Calculated properties

| crystal | space group | case | theory | result |
|---|---|---|---|---|
| ErCo₂Si₂ | I4/mmm, no. 139 | (101) slab, top layer Er, then Co and, on the other side, top layer Co, then Si | r²SCAN | average surface formation energy 2.44 J/m²; isotropic part of the mean tensile surface stress 0.8 N/m |
| DyMn2O5 | Pbam | (100) surface, ending in O over O and Dy and, on the other side, ending in 2 O over Dy | r2SCAN+U | average surface formation energy 1.24 J/m²; isotropic part of the mean tensile surface stress -1.3 N/m |
| LaPt₂B | P6₂22, no. 180 | (101̄0) slab, top layer half a plane of Pt, then LaB and, on the other side, top layer half a plane of Pt, then Pt | r²SCAN | average surface formation energy 1.39 J/m²; isotropic part of the mean tensile surface stress 1.1 N/m |
| Fe6GeSi | P4/mmm | (001) surface, ending in 2 Fe over FeSi and, on the other side, ending in FeGe over 2 Fe | r²SCAN | average surface formation energy 2.04 J/m²; isotropic part of the mean tensile surface stress 3.5 N/m |
| Yb₂MgSi₂ | P4/mbm, no. 127 | (100) slab, top layer Mg, then Si and, on the other side, top layer Si, then Yb | r²SCAN | average surface formation energy 1.40 J/m²; isotropic part of the mean tensile surface stress 0.6 N/m |
| MgZr₂Ti | P4/mmm, no. 123 | (100) slab, top layer 2 Zr, then MgTi and, on the other side, top layer MgTi, then 2 Zr | r²SCAN | average surface formation energy 1.74 J/m²; isotropic part of the mean tensile surface stress 1.7 N/m |
| FeCoAl | P3m1, no. 156 | (0001) slab, top layer half a plane of Co, then Al | r²SCAN | average surface formation energy 2.33 J/m²; isotropic part of the mean tensile surface stress 2.1 N/m |
| sodium lithium carbonate | P1, no. 1 | (011) slab, top layer Li, then Li and O and, on the other side, top layer Na, then Na and O | r²SCAN | average surface formation energy 0.62 J/m²; position of filled surface states above the valence band edge 0.36 eV; isotropic part of the mean tensile surface stress 0.7 N/m |
| Co₂ZnGa | I4/mmm, no. 139 | (101) slab, top layer Co, then Ga and, on the other side, top layer Zn, then Co | r²SCAN | average surface formation energy 2.05 J/m²; isotropic part of the mean tensile surface stress 0.5 N/m |
| Sr2YbReO6 | Fm-3m | (311) surface, ending in Sr (out of SrO2) over O, Yb, O, SrO2 and Re and, on the other side, ending in 2 O (out of SrO2) over Re | r²SCAN | average surface formation energy 1.18 J/m²; isotropic part of the mean tensile surface stress 0.3 N/m |
| BaAgZn | P6̄m2, no. 187 | (101̄0) slab, top layer half a plane of Zn, then Ba and, on the other side, top layer half a plane of Zn, then Ag | r²SCAN | average surface formation energy 0.70 J/m²; isotropic part of the mean tensile surface stress 0.1 N/m |
| YFe₆Ga₆ | Immm, no. 71 | (101) slab, top layer half a plane of Ga, then Ga and 4 Fe and, on the other side, top layer half a plane of Ga, then YFe₂Ga₂ | r²SCAN | average surface formation energy 1.71 J/m²; isotropic part of the mean tensile surface stress 0.4 N/m |
| CaVO₃ | C2/m, no. 12 | (110) slab, top layer half a plane of O, then V and, on the other side, top layer half a plane of O, then Ca | r²SCAN | average surface formation energy 1.37 J/m²; isotropic part of the mean tensile surface stress -1.9 N/m |
| Cd8Te7Se | F-43m | (110) surface, ending in Cd4Te4 over Cd4Te3Se and, on the other side, ending in Cd4Te3Se over Cd4Te4 | r2SCAN+rVV10 | average surface formation energy 0.37 J/m²; isotropic part of the mean tensile surface stress 0.3 N/m |
| CaAu₃Ga | Pa3̄, no. 205 | (110) slab, top layer Ga (out of Ca₂Ga₂), then Au and, on the other side, top layer Au, then Ca₂Ga (out of Ca₂Ga₂) and Au | r²SCAN | average surface formation energy 0.91 J/m²; isotropic part of the mean tensile surface stress 1.0 N/m |
| CdZnO₂ | Pna2₁, no. 33 | (110) slab, top layer ZnO, then ZnO and, on the other side, top layer O, then Zn | r²SCAN | average surface formation energy 1.05 J/m²; isotropic part of the mean tensile surface stress -0.7 N/m |
| Heusler ScPt₂In | - | (111) slab, top layer In, then Pt and, on the other side, top layer Pt, then Sc | r²SCAN | average surface formation energy 1.42 J/m²; isotropic part of the mean tensile surface stress 1.7 N/m |
| UCr₂Al₂₀ | Fd3̄m, no. 227 | (110) slab, top layer CrAl, then 2 Al and, on the other side, top layer 2 Al, then 5 Al | r²SCAN | average surface formation energy 1.25 J/m²; isotropic part of the mean tensile surface stress 2.2 N/m |
| MgNi₂Sn₂ | Pmmn, no. 59 | (001) slab, top layer Ni, then Sn and, on the other side, top layer MgSn, then Ni | r²SCAN | average surface formation energy 1.18 J/m²; isotropic part of the mean tensile surface stress 0.0 N/m |
| Cu2HgSiSeS3 | Cm | (11-1) surface, ending in half a plane of Hg over S and Cu | r²SCAN | average surface formation energy 0.43 J/m²; isotropic part of the mean tensile surface stress -0.5 N/m |
| MgCdSi₂P₄ | I4̄, no. 82 | (001) slab, top layer half a plane of P, then CdSi and, on the other side, top layer half a plane of P, then MgSi | r²SCAN | average surface formation energy 1.16 J/m²; position of filled surface states above the valence band edge 0.82 eV; E_CBM − E_SS (lowest unoccupied surface state) 0.52 eV; isotropic part of the mean tensile surface stress 1.5 N/m |
| breithauptite (NiSb) | P63/mmc | (0001) surface, ending in Sb over Ni and, on the other side, ending in Ni over Sb | r²SCAN | average surface formation energy 1.30 J/m²; isotropic part of the mean tensile surface stress 1.8 N/m |
| strontium monoaluminate | C2, no. 5 | (001) slab, top layer Al, then O and, on the other side, top layer Sr, then O | r²SCAN | average surface formation energy 1.32 J/m²; position of filled surface states above the valence band edge 1.25 eV; isotropic part of the mean tensile surface stress -0.3 N/m |
| ScZr₂Cu₃Al₃ | Amm2, no. 38 | (010) slab, top layer half a plane of ScCuAl, then Al | r²SCAN | average surface formation energy 1.99 J/m²; isotropic part of the mean tensile surface stress 1.2 N/m |
| MgZr₂Ag | P4mm, no. 99 | (100) slab, top layer MgZr, then ZrAg and, on the other side, top layer ZrAg, then MgZr | r²SCAN | average surface formation energy 1.59 J/m²; isotropic part of the mean tensile surface stress 2.1 N/m |
| hexagonal BaAl2O4 | P63 | (10-10) surface, ending in Ba4O4 over O and, on the other side, ending in O over 2 Al | r²SCAN | average surface formation energy 1.32 J/m²; position of filled surface states above the valence band edge 0.75 eV; isotropic part of the mean tensile surface stress 0.2 N/m |
| Ta₆Zn₇ | R3̄m, no. 166 | (0001) slab, top layer Ta, then Zn and, on the other side, top layer 3 Zn, then Ta | r²SCAN | average surface formation energy 2.25 J/m²; isotropic part of the mean tensile surface stress 2.4 N/m |
| Sr2Au3Si | Pmm2 | (010) surface, ending in SrAu2 over SrAuSi and, on the other side, ending in SrAuSi over SrAu2 | r²SCAN | average surface formation energy 0.90 J/m²; isotropic part of the mean tensile surface stress 0.3 N/m |
| VAl₁₀ | Fd3̄m, no. 227 | (110) slab, top layer 5 Al, then 2 Al and, on the other side, top layer VAl₅, then 5 Al | r²SCAN | average surface formation energy 1.30 J/m²; isotropic part of the mean tensile surface stress 1.3 N/m |
| Sr₂As | I4/mmm, no. 139 | (001) slab, top layer half a plane of Sr, then As | r2SCAN+rVV10 | average surface formation energy 0.64 J/m²; isotropic part of the mean tensile surface stress 1.2 N/m |
| ScPdGa | Pnma, no. 62 | (100) slab, top layer half a plane of Sc, then Sc and, on the other side, top layer half a plane of Sc, then Ga | r²SCAN | average surface formation energy 1.48 J/m²; isotropic part of the mean tensile surface stress 0.8 N/m |
| ErMn2 | P63/mmc | (10-11) surface, ending in half a plane of Mn over Mn and ErMn and, on the other side, ending in half a plane of Mn over Er | r²SCAN | average surface formation energy 1.57 J/m²; isotropic part of the mean tensile surface stress 0.9 N/m |